At the harmonic transition-state theory on rev-vdW-DF2 level, the dissociation of adsorbed SiH2N(CH3)2 into adsorbed N(CH3)2 and adsorbed SiH2 on the Ru/Si-terminated (110) surface of CsCl-type RuSi (remark: this method missed its lab check on barriers; the saddle has no imaginary mode on a rigid slab) shows a log10(k1/s⁻¹), forward step, T = 200 °C of 1.5, a log10(k1/s⁻¹), forward step, T = 300 °C of 3.6, a log10(k1/s⁻¹), forward step, T = 400 °C of 5.1 and a log10 of the reverse rate coefficient in s⁻¹ per surface site at 300 °C, for unit coverages of the reacting species of 11.4. According to CCSD(T)//ωB97X-D3(BJ), the gas-phase dissociative ionization e⁻ + Zr(NH2)(NMe2) → Zr(NMe2)⁺ (rearranged) + NH2 + 2 e⁻ (remark: not checked against measurements; a ground state's spin is unsure) has a 0 K thermochemical threshold energy of 10.08 eV. At the HSE06-D3(BJ)//r2SCAN+rVV10 level, the reaction PH3(g) → PH2* + H* (dissociative adsorption; PH2 goes to the Ga atom and H to the Ge atom) at the two atoms of one dimer (bare Ge and bare Ga) on adsorbate-free Ge(001)-(2×1) (lateral cell area of 2.56 nm²) (remark: r2SCAN+rVV10 missed its lab check on barriers; the adsorbed state is at another site) shows an activation barrier from the adsorbed state of 1.35 eV. According to rev-vdW-DF2//r2SCAN+rVV10, the reaction [C2H3O2]* + Hf(MeCp)2Me2 → Me* + [C2H3O2]Hf(MeCp)2Me (Hf(MeCp)2Me2 = dimethylbis(methylcyclopentadienyl)hafnium) at a full inhibitor layer of acetic acid (bound by AcOH + OH* → C2H3O2* + H2O; 3.4 per nm²) on amorphous SiO2 with 4.1 OH per nm² (1.45 nm² cell) (remark: not checked against measurements; an unconfirmed saddle; one patch of a glass that a learned potential made; the slab has a lower form) has a transition-state energy referenced to the reactants at infinite separation of 0.61 eV and an Ea from the adsorbed state of 1.40 eV. According to r2SCAN ΔSCF, an In atom (with a share of the trapped electrons; neighbours O at 2.08, 2.09, 2.24 and 2.29 Å; nearest metal Zn at 2.58 Å; 1.68 Å from the defect) at an O vacancy (charge 0; the missing O was bonded to 3 In and 1 Zn; nearest metals In at 1.7 Å, Zn at 1.8 Å, In at 2.2 Å, In at 3.0 Å and In at 3.3 Å) in non-crystalline In-Zn oxide of metal composition In:Zn = 2:1 (remark: not checked against measurements; a learned potential made the glass; it may ionize in a larger cell) has an In 3d chemical shift in binding energy, referenced to the average of all In sites in the defect-free film of -0.94 eV. According to scalar-relativistic ωB97M-V, a free pair of neutral argon and chromium atoms (energies in the center-of-mass system, collision at zero impact parameter, lowest state found) (remark: not checked against measurements) has a distance of closest approach r0 at E = 1 eV of 2.178 Å, a distance of closest approach r0 at E = 3 eV of 1.845 Å, a distance of closest approach r0 at E = 10 eV of 1.531 Å, a distance of closest approach r0 at E = 30 eV of 1.243 Å, a distance of closest approach r0 at E = 100 eV of 0.933 Å and a distance of closest approach r0 at E = 300 eV of 0.705 Å. According to optB88-vdW//rev-vdW-DF2, the reaction 2 RuAl(s) + Ru(dmbd)(CO)3(g) → Al2O3(s) + 3 Ru(s) + 13/2 C(s) + 5/2 CH4(g) (dmbd: 2,3-dimethylbutadiene) (remark: this method missed its lab check, putting depositions too far uphill) has an electronic reaction energy ΔEr of -11.53 eV, a free energy change of the reaction at 200 °C, 1 bar of each gas of -11.64 eV, a free energy change of the reaction at 300 °C, 1 bar of each gas of -11.64 eV and a free energy change of the reaction at 400 °C, 1 bar of each gas of -11.63 eV. According to LAK + Boltzmann transport with a constant relaxation time, Ta5N6 in #193 (geometry optimized at the r²SCAN level) (remark: the same calculation in r2SCAN missed its lab check on Hall coefficients for a constant mean free path; a component's sign depends on the scattering that is assumed) has a normal Hall coefficient at 295 K (low field along a, negative for n-type conduction) of -7.83 ×10⁻¹⁰ m³/C, an ordinary weak-field Hall coefficient at 295 K with the field along the c axis (negative for electron-like carriers) of -2.02 ×10⁻¹⁰ m³/C and a direction-averaged initial slope dρ_H/dB of the ordinary Hall resistivity at 295 K (negative if electron-like) of -5.89 ×10⁻¹⁰ m³/C.